Calculated properties

* K2ScBO4 in I-4, no. 82: optPBE-vdW hole effective mass (harmonic mean over directions) 2.206 m0